First-principles data

Within OrbMol (a learned potential, on PBE0 structures), H3C–SiH2OH bond insertion by CHCl is found to have an insertion barrier of 12.84 kJ/mol, a reaction energy of -352.80 kJ/mol and a singlet-triplet gap of the attacker of 23.38 kJ/mol.

Within OrbMol (a learned potential, on PBE0 structures), the insertion of CBr2 into H3C-SnH3 is found to have an insertion barrier of 29.67 kJ/mol, a reaction energy of -305.98 kJ/mol and a singlet-triplet gap of the attacker of 67.54 kJ/mol.

H3Si–SiH3 bond insertion by Si(OH)(SiH3) was studied in OrbMol (a learned potential, on PBE0 structures), where its insertion barrier equals 22.95 kJ/mol, its reaction energy equals -167.27 kJ/mol and its singlet-triplet gap of the attacker equals 124.85 kJ/mol.

Within CCSD(T) at the basis limit, H3Si–SnH3 bond insertion by Al(SH) is found to have an insertion barrier of 66.55 kJ/mol, a reaction energy of -109.09 kJ/mol and a singlet-triplet gap of the attacker of 232.27 kJ/mol.

the insertion of GaF into H3Si-SiH3 was studied in OrbMol (a learned potential, on PBE0 structures), where its insertion barrier equals 197.12 kJ/mol, its reaction energy equals -7.32 kJ/mol and its singlet-triplet gap of the attacker equals 126.19 kJ/mol.

the insertion of Ga(SH) into H3Si-GeH3 was studied in MP2 (PySCF, basis: jun-cc-pV(Q+d)Z), where its insertion barrier equals 111.92 kJ/mol and its reaction energy equals -66.33 kJ/mol.

Cl2HSi–SnH3 bond insertion by In(CH3) was studied in CCSD(T) at the basis limit, where its insertion barrier equals 67.64 kJ/mol, its reaction energy equals -69.54 kJ/mol and its singlet-triplet gap of the attacker equals 196.70 kJ/mol.

H3C–SnH3 bond insertion by SiH(SH) was studied in OrbMol (a learned potential, on PBE0 structures), where its insertion barrier equals 46.82 kJ/mol, its reaction energy equals -193.54 kJ/mol and its singlet-triplet gap of the attacker equals 160.05 kJ/mol.

H3Ge–GeH3 bond insertion by BCl was studied in HSE06 (PySCF), where its insertion barrier equals 66.24 kJ/mol, its reaction energy equals -223.57 kJ/mol and its singlet-triplet gap of the attacker equals 203.46 kJ/mol.

Within ωB97M-V (PySCF), H3Si–SiCl3 bond insertion by BCl is found to have an insertion barrier of 39.86 kJ/mol, a reaction energy of -222.68 kJ/mol and a singlet-triplet gap of the attacker of 253.31 kJ/mol.

H3C–SiH3 bond insertion by B(OH) was studied in MP2 (Psi4), where its insertion barrier equals 106.27 kJ/mol, its reaction energy equals -214.27 kJ/mol and its singlet-triplet gap of the attacker equals 270.87 kJ/mol.

H3C–SiH3 bond insertion by GeHCl was studied in OrbMol (a learned potential, on PBE0 structures), where its insertion barrier equals 102.60 kJ/mol, its reaction energy equals -111.17 kJ/mol and its singlet-triplet gap of the attacker equals 162.71 kJ/mol.